Computed values

- YMg5 (P-62m): r²SCAN reflectivity for light of wavelength 450 nm 73 %, reflectivity for light of wavelength 550 nm 71 %, reflectivity for light of wavelength 633 nm 66 %, reflectivity for light of wavelength 650 nm 66 %
- Ru₃ZrSc₂ (No. 164): r²SCAN reflectivity for light of wavelength 450 nm 43 %, reflectivity for light of wavelength 550 nm 48 %, reflectivity for light of wavelength 633 nm 46 %, reflectivity for light of wavelength 650 nm 45 %